Cu$_{2}$Pt$_{3}$ in #83, (110) slab, 4.3 Å film by rev-vdW-DF2 -> WF 5.25 eV
SrNbO3 in R-3c by r²SCAN+rVV10 (remark: doubtful) -> N(E) within ~0.4 eV of E$_{F}$ 0.296 states/eV per atom
BaPd$_{2}$SbSn in #11, (010) slab, 4.7 Å film by r2SCAN meta-GGA -> WF 3.63 eV
MnN$_{3}$Sr$_{3}$ in #176, (0001) slab, 13.0 Å film by HSE06 hybrid DFT -> maximum site-projected spin moment 1.771 μ_B
BCaNPd in #129, (100) slab, 9.3 Å film by r2SCAN meta-GGA (remark: doubtful: the gap is so narrow that the bands may be crossed or inverted) -> calculated minimum direct energy gap 0.225 eV
BaOSr$_{2}$ in #227, Hf at the Sr position, 1 in 16 by DFT (PBEsol) (remark: doubtful) -> ΔE$_{sub}$ 0.42 eV
C$_{2}$Mg in #136, (100) slab, 15.7 Å film by rev-vdW-DF2 -> electron affinity 4.43 eV
Br$_{2}$Sb$_{2}$SeTe in #6 by r²SCAN+D3(BJ) -> calculated band-gap energy 1.00 eV